Formula, Case, Method, Remark, Result
low-density amorphous structure of InGaZnO₄ at 5.24 grams per cubic centimetre, hydroxyl's O at interstitial H (charge +1), r²SCAN with a full core hole, such values missed their lab check; a learned potential made the glass; some sites aren't minima in HSE06; some sites include a lasting rearrangement of the glass, "shift in the O K-edge onset energy relative to the same atom in the defect-free structure, highest value among 36 sites 2.70 eV; SD (1σ) of the shift in O K-edge XANES onset energy over 36 sites 0.31 eV; ΔE_onset at the O K absorption edge (same atom, with defect minus without), mean over the 5 sites with 1 Ga + 1 Zn coordination 1.65 eV; averaged shift in the absorption threshold energy of the O K edge relative to the same atom without the defect, 4 sites bonded to 2 In 1.85 eV; ΔE_onset at the O K absorption edge (same atom, with defect minus without), mean over the 6 sites with 2 In + 1 Zn coordination 2.08 eV; ΔE_onset at the O K absorption edge (same atom, with defect minus without), mean over the 5 sites with 1 In + 1 Ga coordination 2.08 eV"
amorphous In2O3, "O atom (neighbours In at 2.11 Å (which has 5 O), In at 2.14 Å (5 O), In at 2.33 Å (6 O), In at 2.39 Å (6 O); 2.53 Å from the defect) at an O vacancy (charge +2; the missing O was bonded to 3 In; nearest metals In at 2.3 Å, In at 2.3 Å, In at 2.6 Å, In at 3.0 Å and In at 3.5 Å)", r²SCAN with a full core hole, such values missed their lab check; a learned potential made the glass; includes a lasting rearrangement of the glass, "oxygen K-edge absorption threshold shift ΔE relative to the same atom in the absence of the defect -0.60 eV; ΔE_centroid (O K-edge XAS, relative to the same atom without the defect) 0.09 eV"
a-GaZnO (Ga:Zn = 5:1), "O atom (neighbours Ga at 1.87 Å (which has 4 O), Ga at 1.87 Å (4 O), Zn at 1.97 Å (4 O); 2.53 Å from the defect) at an O vacancy (charge 0; the missing O was bonded to 2 Ga and 1 Zn; nearest metals Ga at 1.4 Å, Ga at 1.6 Å, Zn at 2.3 Å, Ga at 2.8 Å and Ga at 3.2 Å)", r²SCAN with half a core hole, such values missed their lab check; a learned potential made the glass, "oxygen K-edge absorption threshold shift ΔE relative to the same atom in the absence of the defect 0.09 eV; ΔE_centroid (O K-edge XAS, relative to the same atom without the defect) -0.31 eV"
amorphous In-Zn oxide (In:Zn = 5:1), "O atom (neighbours Zn at 1.92 Å (which has 4 O), In at 2.05 Å (5 O), In at 2.12 Å (5 O); 2.47 Å from the defect) at an O vacancy (charge +2; the missing O was bonded to 3 In; nearest metals In at 2.2 Å, In at 2.4 Å, In at 2.7 Å, Zn at 2.9 Å and In at 3.4 Å)", LAK with a full core hole on r²SCAN geometries, such values missed their lab check; a learned potential made the glass, "oxygen K-edge absorption threshold shift ΔE relative to the same atom in the absence of the defect -0.65 eV; ΔE_centroid (O K-edge XAS, relative to the same atom without the defect) -0.14 eV"
amorphous In-Ga-Zn oxide (In:Ga:Zn = 3:2:1), "O atom (neighbours Ga at 1.84 Å (which has 4 O), In at 2.11 Å (6 O), In at 2.14 Å (5 O); 2.73 Å from the defect) at an O vacancy (charge 0; the missing O was bonded to 1 In and 2 Ga; nearest metals In at 1.7 Å, Ga at 1.8 Å, Ga at 2.6 Å, Ga at 3.1 Å and In at 3.8 Å)", r²SCAN with half a core hole, such values missed their lab check; a learned potential made the glass, "oxygen K-edge absorption threshold shift ΔE relative to the same atom in the absence of the defect 0.16 eV; ΔE_centroid (O K-edge XAS, relative to the same atom without the defect) -0.20 eV"
a-InZnO (In:Zn = 1:1), "O atom (neighbours Zn at 1.89 Å (which has 3 O), Zn at 1.99 Å (4 O), Zn at 2.10 Å (6 O), In at 2.19 Å (6 O); 2.65 Å from the defect) at an O vacancy (charge 0; the missing O was bonded to 1 In and 3 Zn; nearest metals In at 1.9 Å, Zn at 2.0 Å, Zn at 2.3 Å, Zn at 2.4 Å and In at 2.9 Å)", r²SCAN with a full core hole, such values missed their lab check; a learned potential made the glass; it may ionize in a larger cell, "oxygen K-edge absorption threshold shift ΔE relative to the same atom in the absence of the defect -0.25 eV; ΔE_centroid (O K-edge XAS, relative to the same atom without the defect) 0.05 eV"
a-InZnO (In:Zn = 2:1), "O atom (of a hydroxyl; neighbours Zn at 2.06 Å (which has 4 O), In at 2.23 Å (6 O), In at 2.31 Å (6 O); H at 0.980 Å; 0.98 Å from the defect) at interstitial H (charge +1; as a hydroxyl; nearest metals In at 2.6 Å, Zn at 2.6 Å, In at 2.7 Å, In at 3.1 Å and In at 3.2 Å)", r²SCAN with a full core hole, such values missed their lab check; a learned potential made the glass; includes a lasting rearrangement of the glass, "oxygen K-edge absorption threshold shift ΔE relative to the same atom in the absence of the defect 1.74 eV; ΔE_centroid (O K-edge XAS, relative to the same atom without the defect) 1.17 eV"
amorphous InGaZnO_x (In/Ga/Zn molar ratio 1/3/2), "O atom (neighbours Ga at 1.85 Å (which has 4 O), Ga at 1.88 Å (4 O), Zn at 1.96 Å (4 O); 3.54 Å from the defect) at an O vacancy (charge 0; the missing O was bonded to 1 Ga and 3 Zn; nearest metals Zn at 1.2 Å, Ga at 1.4 Å, Zn at 3.0 Å, Zn at 3.2 Å and Ga at 3.2 Å)", r²SCAN with a full core hole, such values missed their lab check; a learned potential made the glass; includes a lasting rearrangement of the glass, "oxygen K-edge absorption threshold shift ΔE relative to the same atom in the absence of the defect -0.10 eV; ΔE_centroid (O K-edge XAS, relative to the same atom without the defect) 0.33 eV"
amorphous In-Ga-Zn oxide (In:Ga:Zn = 5:1:6), "O atom (neighbours Ga at 1.85 Å (which has 4 O), Zn at 1.97 Å (4 O), Zn at 2.10 Å (4 O), In at 2.24 Å (6 O); 3.59 Å from the defect) at an O vacancy (charge 0; the missing O was bonded to 2 In and 2 Zn; nearest metals In at 1.8 Å, In at 1.9 Å, Zn at 2.0 Å, Zn at 2.6 Å and Ga at 3.7 Å)", LAK with a full core hole on r²SCAN geometries, such values missed their lab check; a learned potential made the glass, "oxygen K-edge absorption threshold shift ΔE relative to the same atom in the absence of the defect 0.32 eV; ΔE_centroid (O K-edge XAS, relative to the same atom without the defect) 0.10 eV"
amorphous-phase Ga₂O₃, "O atom (neighbours Ga at 1.89 Å (which has 4 O), Ga at 1.91 Å (4 O), Ga at 2.01 Å (5 O); 1.68 Å from the defect) at an O vacancy (charge +2; the missing O was bonded to 3 Ga; nearest metals Ga at 1.6 Å, Ga at 2.0 Å, Ga at 2.1 Å, Ga at 3.6 Å and Ga at 3.6 Å)", r²SCAN with half a core hole, such values missed their lab check; a learned potential made the glass; includes a lasting rearrangement of the glass, "oxygen K-edge absorption threshold shift ΔE relative to the same atom in the absence of the defect 0.40 eV; ΔE_centroid (O K-edge XAS, relative to the same atom without the defect) -0.38 eV"
amorphous In-Ga oxide (In:Ga = 1:5), "O atom (of a hydroxyl; neighbours Ga at 1.96 Å (which has 5 O), In at 2.13 Å (6 O); H at 0.989 Å; 0.99 Å from the defect) at interstitial H (charge +1; as a hydroxyl; nearest metals Ga at 2.5 Å, Ga at 2.6 Å, In at 2.7 Å, Ga at 3.2 Å and Ga at 3.4 Å)", r²SCAN with half a core hole, such values missed their lab check; a learned potential made the glass; includes a lasting rearrangement of the glass, "oxygen K-edge absorption threshold shift ΔE relative to the same atom in the absence of the defect 0.94 eV; ΔE_centroid (O K-edge XAS, relative to the same atom without the defect) 1.36 eV"
amorphous In-Zn oxide (In:Zn = 1:2), "O atom (neighbours Zn at 1.90 Å (which has 4 O), Zn at 1.91 Å (4 O), Zn at 1.92 Å (4 O); 2.16 Å from the defect) at an O vacancy (charge 0; the missing O was bonded to 2 In and 2 Zn; nearest metals Zn at 2.1 Å, Zn at 2.2 Å, In at 2.3 Å, In at 2.6 Å and Zn at 3.3 Å)", r²SCAN with a full core hole, such values missed their lab check; a learned potential made the glass, "oxygen K-edge absorption threshold shift ΔE relative to the same atom in the absence of the defect -0.53 eV; ΔE_centroid (O K-edge XAS, relative to the same atom without the defect) -0.07 eV"
amorphous InGaZnO_x (In/Ga/Zn molar ratio 1/1/2), O atom (of those within 4 Å) whose 1s level changes most at an O vacancy (charge +2), r²SCAN with a full core hole, such values missed their lab check; a learned potential made the glass; some sites aren't minima in HSE06; most sites include a lasting rearrangement of the glass, "average defect-induced shift in the oxygen K-edge absorption onset over 35 sites, each referenced to the same atom without the defect -0.21 eV; shift of the O K-edge absorption threshold with respect to the same atom in the absence of the defect, minimum across 35 sites -1.32 eV; shift in the O K-edge onset energy relative to the same atom in the defect-free structure, highest value among 35 sites 0.91 eV; SD (1σ) of the shift in O K-edge XANES onset energy over 35 sites 0.45 eV; ΔE_onset at the O K absorption edge (same atom, with defect minus without), mean over the 3 sites with 1 Ga + 2 Zn coordination -0.68 eV; ΔE_onset at the O K absorption edge (same atom, with defect minus without), mean over the 5 sites with 1 Ga + 3 Zn coordination 0.18 eV"